{"formula": "Mg2IrAl3", "sg": "R-3m", "xc": "r²SCAN", "heat of formation [eV per atom]": -0.4}
{"formula": "SnGeSi", "sg": "C2/m", "xc": "PET-OMAD-S (machine-learned potential)", "lowest zone-center optical phonon frequency (negative if imaginary) [cm-1]": 51.94}
{"formula": "matlockite-type PbFI", "xc": "r²SCAN", "remark": "without LO-TO splitting", "maximum zone-center phonon frequency (no LO-TO splitting) [cm-1]": 274}
{"formula": "ZnFeP2O7", "sg": "P1", "xc": "HSE06", "cell volume per atom [Å3/atom]": 11}